DFT results

[MS2] HfZrTi2Si4Ge4 (P2) (remark: doubtful: it includes the strain energy of another functional's geometry): E_mix (ref. ZrTiSi2Ge2 and HfTiSi2Ge2, both P2) = -0.977 meV atom⁻¹